Computed values

Within DFT (PBEsol), CaHg2ZnS4 in P3m1, no. 156 is found to have a harmonic average of the effective mass of holes over crystal directions of 0.402 m0, an arithmetic mean of the Voigt and Reuss shear moduli of 6.83 GPa, an E_VRH of 19.68 GPa, an elastic stiffness coefficient c11 of 73.30 GPa and an elastic stiffness coefficient c12 of 46.17 GPa.